- titanium diboride (P6/mmm), AlB2 prototype: RPBE a-axis length 3.048 Å, unit-cell edge length c 3.247 Å [observed: a = 3.03, c = 3.21 Å (AlB2 type)]
- aqueous conversion of [Y(C4H3O6)(H2O)6] (capped square antiprismatic, singlet, ligand bound by 1 alcohol O and 2 carboxyl O, protonated at alcohol O) to [Y(C4H3O6)(H2O)4] (capped trigonal prismatic, singlet, ligand bound by 1 alcohol O and 2 carboxyl O, protonated at alcohol O), balanced by liquid water; ligand, in any protonation state: L-tartrate: ωB97M-V/SMD//B3LYP-D4 with no outer waters (remark: not checked against measurements) Gibbs energy change under standard-state conditions at 25 °C -9.6 kJ/mol
- ordered Hf0.5Zr0.5O2 (Pc), Al-Ti pair (AlHf–TiHf), atomically ordered alloy, global-minimum geometry for each charge state q: hybrid DFT (HSE06) (remark: the supercell may bias an open shell's anisotropy; not checked against measurements) ∂E^f/∂ε_biax, (001) plane, tensile ε > 0, q = -2, EF = VBM -21 meV/%, ∂E_form/∂ε for [100] uniaxial loading with free lateral relaxation, tensile strain positive, charge -2, Fermi energy at the VBM -17 meV/%
- In2O3 with an amorphous structure, In atom (bonded to 6 O; 2.83 Å from the defect) at interstitial H (charge +1; as a hydroxyl; nearest metals In at 2.5 Å, In at 2.6 Å, In at 2.7 Å, In at 2.8 Å and In at 2.9 Å): LAK on r2SCAN geometries (remark: such values missed their lab check, which had only other elements; a learned potential made the glass) C_Q(¹¹⁵In) 136 MHz
- bare W(110), surface W atom (bonded to 10 W, and to C of the adsorbate; level with the adsorbate-free surface's top heavy atom) beside reacted COS (split into CO (on W) and S (on W)), coverage 0.88 per nm²: r2SCAN+rVV10 (remark: other products may be lower) smallest bond length d(W–W) 2.72 Å, largest bonded W–W distance 3.20 Å, interatomic distance of the W-C bond (substrate to adsorbate) 1.96 Å
- single Zn adatom at a type-A step edge (square microfacet) of Re(0001): transition-state theory on r2SCAN+rVV10 (remark: this method missed its lab check on barriers) hopping rate per path along the step edge, at its foot, at 25 °C 7000 s⁻¹, hopping rate per path along the step edge, at its foot, at 100 °C 430000 s⁻¹, hopping rate per path along the step edge, at its foot, at 250 °C 4.8e+07 s⁻¹, hopping rate per path along the step edge, at its foot, at 400 °C 6.5e+08 s⁻¹
- monoclinic hafnium oxide, Ir interstitial (Ir_{i}), charge 0, spin 1/2, about C1 symmetry, nucleus: Hf with 7 O at 2.11 to 2.25 Å and 1 Ir at 2.51 Å, 2.51 Å from the atom with the most spin: hybrid DFT (HSE06) (remark: hardly checked against measurements for such a metal; this charge is never the stable one; the isotropic part lacks core polarization) ¹⁷⁷Hf isotropic hyperfine parameter a_iso -12.2 MHz, ¹⁷⁷Hf anisotropic hyperfine parameter b (A∥ = a + 2b) -0.84 MHz
- amorphous gallium zinc oxide with an atomic Ga:Zn ratio of 1:2, O atom (bonded to 3 Zn at 1.90 to 1.93 Å), no defects, quench #7: DFT (r2SCAN) (remark: such values missed their lab check; a learned potential made the glass) ¹⁷O quadrupole coupling constant (C_Q) 4.36 MHz, electric field gradient asymmetry parameter 0.62
- zinc-blende GaAs (F-43m), Zn on Ga's site next to a vacancy of As, net spin 0 μB at charge +2 and 1 μB at charge +1: DFT (r2SCAN) (remark: one charge is never the lowest (negative U); other motions may carry the capture; such barriers missed their lab check, and real ones can be far lower) Marcus electron-capture barrier, q = +2 0.05 eV
- decomposition of Ni(CH2CHCH2)2* to Ni(CH2CHCH2)* + CH2CHCH2* on CH3-covered Ni/Si-terminated NiSi(111) at 5.2 CH3/nm², surface cell area 1.16 nm²: harmonic transition-state theory on r2SCAN+rVV10//rev-vdW-DF2 (remark: the same calculation in rev-vdW-DF2 missed its lab check on clean surfaces' barriers; the saddle has no imaginary mode on a rigid slab; the surface itself rearranges; the layer rearranges into a higher form than its reference, and a lower one may exist; getting through the layer probably has a higher barrier; the saddle is mainly another motion than the bond's breaking; may be too fast, as any rise to the separated fragments isn't counted) 200 °C forward rate constant, log10(k/s⁻¹) 7.1, 300 °C forward rate constant, log10(k/s⁻¹) 7.4, 400 °C forward rate constant, log10(k/s⁻¹) 7.7, log₁₀ of the reaction probability per gas-surface collision at 300 °C, without blocking by the layer -4.6
- short-circuited Mo(110)/HfO2(001)/Mo(110) capacitor with a polar Pca2_1 film, 8 cation planes thick, bcc Mo strained to fit the film, abrupt single-domain model, polarization counted from cubic fluorite, with 1/2 N added for each outermost cation at its top interface, polarized toward the top interface: RPBE on r2SCAN+rVV10 geometries (remark: not checked against measurements; includes any change in the interface's reconstruction) energy change on adding nitrogen to the stoichiometric interface from N2 at 0 K, no correction applied -1.40 eV per N added
- gas-phase dissociative electron attachment e⁻ + Mg(NHMe)(NEtMe) → Mg(NHMe)⁻ + NEtMe: CCSD(T)//ωB97X-D3(BJ) (remark: not checked against measurements) 0 K thermochemical limit for the reaction 1.94 eV
- reaction CH3* → CH2* + H* on Si-terminated IrSi(011) (axes b < a < c) precovered with 8.9 CH3 per nm², surface cell area 1.57 nm²: RPBE//rev-vdW-DF2 (remark: not checked against measurements; the layer has a lower arrangement that the search missed) ΔrE for separately adsorbed species -0.54 eV
- interstitial oxygen near the interface between amorphous Al2O3 and the underlying amorphous In3GaZn2O8, in a-In3GaZn2O8 2.4 Å from interface 1, nearest neighbours 2 Ga + 1 O when q = +2, 2 Ga + 1 Zn when q = -2: HISS (remark: one site in one model; the glass itself may hold the carrier; the defect moves or rebonds away from this site; not converged with the cell's size; the same calculation in HSE06 missed its lab check) +2/+1 CTL referenced to the VBM of amorphous In3GaZn2O8 0.63 eV
- a-In–Ga–Zn–O with cation ratio In:Ga:Zn = 1:2:1, Ga atom (bonded to 4 O at 1.79 to 1.90 Å), no defects, quench #8: DFT (r2SCAN) (remark: such values missed their lab check; a learned potential made the glass) C_Q(⁷¹Ga) 11.1 MHz, electric field gradient asymmetry parameter 0.24
- polar orthorhombic HfO2 (space group Pca2_1) with 6.25% of the cations replaced by Mg and 6.25% by Mo, zero stress, single Hf28Mg2Mo2O64 SQS, lowest-energy unconstrained switching path found, 32 f.u. reversed: HSE06 on r2SCAN+rVV10 geometries (remark: the saddle is unconfirmed) computed electronic band gap (at the transition state) 3.47 eV